Simulation summary

a collision-limit estimate on PBE0-D3(BJ) gives the gas-phase reaction Cu(Me-amd) → Cu + Me-amd (Me-amd: N,N'-dimethylacetamidinato) (remark: not checked against measurements) a log10 of the upper-bound first-order rate constant (s⁻¹) in the high-pressure limit at 400 °C of -1.7.
RPBE//rev-vdW-DF2 gives adsorbed O3 on Ir(111) bearing 1.9 preadsorbed 1,1,1,5,5,5-hexafluoroacetylacetonate (hfac) groups per nm² (1.61 nm² cell, hfac: hexafluoroacetylacetonate) (remark: the same calculation in rev-vdW-DF2 missed its lab check on clean surfaces; the layer rearranges into a higher form than its reference, and a lower one may exist; an adsorbed state may be short-lived; it may split as it lands) an E_ads (negative if bound) of -1.08 eV.
r2SCAN ΔSCF on r2SCAN+rVV10 geometries gives a C atom (in C5H7CuO2; bonded to H and 2 C) of the adsorbed product of the step Si-H* + Cu(acac)2 → Si-Cu(acac)* + Hacac on 2×1-reconstructed Si(100) slab with both atoms of every dimer singly H-terminated (coverage 0.85 per nm²) (remark: its lab check passed, but had no case like this; the product may have lower forms) a C 1s binding energy (referenced to the vacuum level of the adsorbate-free surface, calibrated to one measured line) of 288.58 eV.
G0W0@ωB97X-D3(BJ)//ωB97X-D3(BJ) gives gaseous SnMe3(SiCl3) (name: trimethyl(trichlorosilyl)tin) (remark: not checked against measurements) a negative of the energy of occupied level 2 relative to vacuum, counted from the highest, degenerate levels grouped of 10.5 eV, a negative of the energy of occupied level 3 relative to vacuum, counted from the highest, degenerate levels grouped of 11.6 eV, a negative of the energy of occupied level 4 relative to vacuum, counted from the highest, degenerate levels grouped of 11.9 eV, a negative of the energy of occupied level 5 relative to vacuum, counted from the highest, degenerate levels grouped of 12.6 eV, a negative of the energy of occupied level 6 relative to vacuum, counted from the highest, degenerate levels grouped of 13.2 eV and a negative of the energy of occupied level 7 relative to vacuum, counted from the highest, degenerate levels grouped of 14.1 eV.
optB86b-vdW on r2SCAN geometries predicts that interstitial beryllium diffusion in hexagonal Hf (P63/mmc) (remark: not checked against measurements; activation energies built on it missed their lab check) has a migration energy along [001] of 0.87 eV and an activation energy for migration in three dimensions of 0.96 eV.
r2SCAN+rVV10 gives the band of the antisymmetric deformation of CH3 bonded to C (mixed with the antisymmetric deformation of CH3 bonded to N; 3 modes per cell) at the reacting site before the step N-Hf(NH2)(NEtMe)2* + NH3 → N-Hf(NH2)2(NEtMe)* + HNEtMe (earlier: Hf(NEtMe)4 binds at N-H and loses NEtMe as HNEtMe, then NH3 replaces the grafted group's NEtMe with NH2, releasing HNEtMe) on β-Si3N4(0001) with surface densities of 6.0 nm⁻² for NH2 and 6.0 nm⁻² for NH (1.5 nm² cell) (remark: such values missed their lab check in r2SCAN+rVV10) an intensity-weighted centroid of the harmonic frequencies of 1473 cm-1 and a harmonic frequency with H replaced by D of 1058 cm-1.
r2SCAN with a full core hole predicts that an O atom (neighbours Ga at 1.80 Å (which has 4 O), Ga at 1.97 Å (5 O), Zn at 2.03 Å (4 O), Zn at 2.49 Å (5 O); 2.17 Å from the defect) at an O vacancy (charge +2; the missing O was bonded to 2 Ga and 2 Zn; nearest metals Ga at 2.1 Å, Zn at 2.2 Å, Zn at 2.5 Å, Ga at 2.6 Å and Ga at 3.4 Å) in amorphous indium gallium zinc oxide with an atomic ratio of In:Ga:Zn = 1:2:1 (remark: such values missed their lab check; a learned potential made the glass) has a shift in the O K-edge absorption threshold with respect to the same atom without the defect of -0.54 eV and a centre-of-gravity shift of the O K-edge absorption spectrum with respect to the same atom in the defect-free cell of -0.63 eV.
RPBE at r2SCAN's lattice gives Al on Y's site next to interstitial O in cubic Y2O3 (Ia-3) (charge 0, C1 symmetry, local vibrational mode: the 2nd highest of 2, mainly a stretch of O-Al) (remark: its lab check passed, but had no case like this; may lie within the host's longitudinal optical band) a harmonic wavenumber ν̃ of 635 cm-1.